DFT results

Task: estimate the rev-vdW-DF2 result for CsCl-type RuSi.
Answer: DOS near E_F (about ±0.2 eV) 0.119 states/eV per atom

Q: What does PET-MAD-S 1.6 (machine-learned potential) give for ZrCu2Hg in Fm-3m?
A: The V/N is 16.0 Å³/atom.

Q: What does PET-OMat-S (machine-learned potential) give for TiPdZnIn in F-43m?
A: The lowest optical phonon frequency at Γ (imaginary shown as negative) is 110.2 cm-1.

Task: estimate the MACE-MPA-0 (machine-learned potential) result for RbScGeCl6 in P312 (-2.25% equibiaxial strain in (10-10), other strain components zero).
Answer: strain energy E_s 3.192 meV/atom and mean in-plane stress σ_∥ (positive = tensile) -0.729 GPa

Task: estimate the r2SCAN+SOC result for Ti2TaVC2 in Cm.
Answer: V/N 12.8 Å³/atom

Q: What does AM05 give for Ti2WAl3 in P2/m?
A: The DOS near E_F (about ±0.4 eV) is 0.593 states/eV per atom.

Q: What does r2SCAN+D3(BJ) give for Sn3S4Se2 in C2/m (-4.5% uniaxial strain along [010])?
A: The computed minimum direct energy gap is 1.303 eV.

Task: estimate the PET-MAD-S 1.6 (machine-learned potential) result for Pb5ZnSe6 in C2/m.
Answer: E_f -0.63 eV atom⁻¹

Q: What does LDA give for Ti2ZrMoC4 in Pmmm?
A: The computed bandgap is 0.00 eV.

Q: What does HSE06 give for Ge4S2SeTe in P4mm (remark: doubtful: it includes the strain energy of another functional's geometry)?
A: The E_f is -0.08 eV atom⁻¹.

Task: estimate the EAM (force field) result for PdNi4 in I4/m.
Answer: V/N 11.8 Å³/atom

Task: estimate the PBEsol result for LaMg2Cu2 in I4/mmm.
Answer: K_0 60 GPa

Task: estimate the PET-OMat-S (machine-learned potential) result for η-Mn3N2 (-0.8% [001] uniaxial strain).
Answer: max. Γ phonon freq. (computed cell) 580.3 cm-1

Q: What does PBEsol give for Ti2CoAl3 in R-3m (remark: without LO-TO splitting)?
A: The ω_max(Γ) is 546 cm-1.

Task: estimate the r2SCAN+SOC result for Ti8PbGe3 in Imm2 (at p = 7.5 GPa).
Answer: V/N 15.6 Å³/atom

Task: estimate the RPA@r2SCAN result for LiZnPO4 in I-4.
Answer: E_f -2.34 eV atom⁻¹

Q: What does r²SCAN give for SrCaNCl in P-3m1?
A: The calculated density is 3.510 g/cm^3, the mean nearest-neighbour (NN) spacing is 2.637 Å, the length of lattice vector a is 3.756 Å, the cell length c is 13.72 Å and the avg. NN distance at the Cl site (6 neighbors) is 3.050 Å.

Task: estimate the HSE03 result for Ni2Cd3 in P-3m1 (fixed Pd2Cd3 cell).
Answer: DOS near E_F (about ±0.2 eV) 0.440 states/eV per atom

Q: What does HISS+SOC give for RbAgCaH4 in I4mm (fixed RbKCaH4 cell)?
A: The computed minimum direct energy gap is 3.627 eV.

Task: estimate the HSE06+D3 result for C3BrN in P21/m (at 2 GPa).
Answer: maximum distance from C to its first-shell neighbors 1.353 Å and volume change -16.43 %

Q: What does WC give for delafossite AgInO2?
A: The lowest optical phonon frequency at Γ (imaginary shown as negative) is 75.07 cm-1.

Q: What does vdW-DF2 give for YZr2Pt2Rh in I4mm?
A: The E_f is -1.03 eV atom⁻¹.

Q: What does PBEsol give for ZrGeO4 in Cmmm?
A: The lowest optical phonon frequency at Γ (imaginary shown as negative) is 122.6 cm-1, the direction-averaged optical dielectric constant is 4.935 and the long-wavelength index of refraction (isotropic average) is 2.221.

Q: What does HSE06 give for AgSi in P21/m (remark: doubtful: it includes the strain energy of another functional's geometry)?
A: The E_f is 0.32 eV atom⁻¹.